hexagonal niobium nitride (10-10)/rhombohedral lithium tantalate (11-20) by r2SCAN+rVV10 => d_min (film–substrate) 2.02 Å, interfacial dipole 0.21 eV
orthorhombic iridium monosilicide (011)/hexagonal beryllium (10-10) by r2SCAN+rVV10 => work of interfacial separation 3.20 J/m², d_min (film–substrate) 2.21 Å, Φ(IrSi) − Φ(Be) 0.29 eV
tetragonal copper indium diselenide (110)/chalcopyrite copper aluminum ditelluride (110) heterojunction by r2SCAN+rVV10 => hole barrier from CuInSe2 into CuAlTe2 -0.15 eV
CdZnTe2 (001) covered by Rh2Si by r2SCAN with HSE06 band edges (remark: this method failed a lab check: a barrier's change between two contacts on one III–V crystal; this method failed a lab check: a barrier's change between two nitrides or other such compounds on Si or Ge) => Schottky barrier height for electrons 1.01 eV, Schottky barrier height for holes 0.47 eV
interface of In0.4375Al0.375Ga0.1875As with Al0.25Ga0.75As0.6875Sb0.3125, coherently strained to (001)-oriented InP by HSE06 with spin–orbit coupling => electron barrier from In0.4375Al0.375Ga0.1875As into Al0.25Ga0.75As0.6875Sb0.3125 0.199 eV, hole barrier from In0.4375Al0.375Ga0.1875As into Al0.25Ga0.75As0.6875Sb0.3125 -0.414 eV, computed bandgap of In0.4375Al0.375Ga0.1875As 1.199 eV, computed bandgap of Al0.25Ga0.75As0.6875Sb0.3125 0.985 eV
ML WSSe (Se side down) on a zirconium silicon selenide electrode by r2SCAN+rVV10 => rigid work of separation 0.294 J/m², height of the monolayer above the substrate surface 3.479 Å, work function Φ of the contact 4.915 eV, sheet-induced vacuum level shift 0.719 eV
Mg0.6Sc0.4O1.2 deposited on 4H-SiC by dielectric-dependent PBE0 (remark: a learned potential made the glass) => computed dielectric film band gap (E_g) 5.870 eV
trigonal SrZn2P2 (0001)/cubic zirconia (111) by r2SCAN+rVV10 => work of interfacial separation 0.57 J/m², d_min (film–substrate) 2.03 Å, interfacial dipole 0.79 eV
α-Ga2O3 (0001) covered by NbAu2 by DFT (r2SCAN) => interfacial energy -0.07 J/m²
Mo3Sc/silica stack by r2SCAN with HSE06 band edges (remark: a learned potential made the glass; doubtful) => Schottky barrier height for holes 5.574 eV
SiGe (110) covered by Ti3Pt by DFT (r2SCAN) => interfacial energy 0.20 J/m²
Zr0.6Al0.4O1.31N0.33 deposited on gallium nitride by dielectric-dependent PBE0 (remark: a learned potential made the glass) => computed dielectric film band gap (E_g) 4.874 eV